Simulation summary

According to r2SCAN+rVV10, a C atom (bonded to 3 H and C; 2.9 Å above the adsorbate-free surface's top heavy atom) of intact adsorbed AlEt3 on p(2×1)-O/Mo(110) (0.5 ML, threefold hollow) (0.89 nm⁻² coverage) (remark: at best metastable, as a reacted form is lower) has a d_min(C–H) of 1.09 angstrom, a longest C–H bond length of 1.10 angstrom and an internuclear distance of the carbon-carbon bond of 1.53 angstrom.

At the r2SCAN+rVV10 level, a C atom (bonded to 3 H and N; one of 2 alike) of intact adsorbed SiMe3(NMe2) on a-Al₂O₃ with OH coverage of 7.2 nm⁻² (0.90 nm⁻² coverage) (remark: one small patch, and a learned potential made the glass; the surface is metastable, as it has a lower form) shows a d_min(C–H) of 1.09 angstrom, a longest C–H bond length of 1.10 angstrom, a bond length d(C-N) of 1.49 angstrom and a height h above the top non-H atom of the adsorbate-free slab of 0.4 angstrom.

According to r2SCAN+rVV10, a C atom (bonded to 2 H, N and C) of gaseous 1-dimethylamino-2-methyl-2-propanol (Hdmamp) (isolated gas-phase molecule) has a d_min(C–H) of 1.09 angstrom, a longest C–H bond length of 1.10 angstrom, a bond length d(C-N) of 1.47 angstrom and an internuclear distance of the carbon-carbon bond of 1.54 angstrom.

At the r2SCAN+rVV10 level, a C atom (in C4H9O; bonded to 2 H, O and C) of reacted butanal (turned into C4H9O (with H from the slab, on Ru)) on Ru(0001), with a full layer of H in fcc hollows (coverage 0.99 per nm²) (remark: other products may be lower) shows a d_min(C–H) of 1.09 angstrom, a longest C–H bond length of 1.10 angstrom, a bond length d(C-O) of 1.44 angstrom, an internuclear distance of the carbon-carbon bond of 1.51 angstrom and a height h above the top non-H atom of the adsorbate-free slab of 2.9 angstrom.